CoIrNb<sub>2</sub> (space group Pmn2<sub>1</sub>) / DFT-PBEsol / density of states within about 0.4 eV of the Fermi level: 0.794 states/eV per atom
CrTa<sub>5</sub> (space group Cmmm) / DFT-HSE06 / calculated band gap: 0.00 eV
WV2O6 (space group P42/mnm), (001) surface, 8.6 Å film / DFT-r2SCAN / net moment: 0.44 μB/atom
ScCu3Ga2 (space group P63/mmc), neutral Ga interstitial, 36-atom cell, from the pure elements / DFT-r2SCAN / defect formation energy: 1.14 eV
AgSe<sub>2</sub>Y (space group P-42<sub>1</sub>m) / DFT-HSE06 / volume: 24.6 Å³/atom
ordered W<sub>0.5</sub>Mo<sub>0.5</sub> (space group Fd-3m), (111) surface, 10.9 Å thick film / r2SCAN+SOC / work function: 4.17 eV
Ga<sub>3</sub>In<sub>3</sub>P<sub>2</sub>Sb<sub>4</sub> (space group Cm), substitutional cadmium impurity at the indium site (CdIn) (site 1 of 3), 1/9 substitution / DFT-HSE06 / density of states within about 0.4 eV of the Fermi level: 0.121 states/eV per atom
Ba<sub>2</sub>CaSr<sub>6</sub> (space group C2/m), (110) surface, 10.8 Å thick film / HSEsol / work function: 2.37 eV
Y3Pd2Zn (space group P-3m1), (10-10) surface, 8.5 Å film / AM05 (remark: doubtful: it includes the strain energy of another functional's geometry) / surface energy: 1.36 J/m2
ordered PbS<sub>0.75</sub>Se<sub>0.25</sub> (space group Cmmm), neutral selenium antisite on the lead site (SePb) (site 3 of 4), supercell of 32 atoms / DFT-r2SCAN / calculated widest gap near the Fermi level: 0.596 eV / calculated gap between filled and empty levels: 0.596 eV
SSeSn, nanosheet / DFT-r2SCAN / calculated widest gap near the Fermi level: 1.440 eV / calculated gap between filled and empty levels: 1.440 eV
Al<sub>3</sub>Hf<sub>3</sub>IrSi<sub>2</sub> (space group P-62m), (10-10) surface, 17.0 Å thick film / optB88-vdW (remark: doubtful: it includes the strain energy of another functional's geometry) / surface energy: 1.54 J/m2
Nb<sub>2</sub>Ta<sub>3</sub>Te<sub>4</sub> (space group Cm) / DFT (LDA) (remark: doubtful: it includes the strain energy of another functional's geometry) / energy of formation: -0.27 eV/atom
Cs5KH4F2 (space group C2/m) / r2SCAN+D3(BJ)-ATM+SOC / volume: 28.2 Å³/atom
In<sub>2</sub>K<sub>4</sub>O<sub>7</sub>PSc<sub>2</sub> (space group Cm), two solute atoms near each other / DFT-PBEsol / interaction energy of the pair (negative for attraction): -2.185 eV
SbTiV<sub>2</sub> (space group P4<sub>2</sub>/mmc), neutral vanadium vacancy defect (Va<sub>V</sub>), supercell of 32 atoms / DFT-PBEsol / density of states within about 0.4 eV of the Fermi level: 1.157 states/eV per atom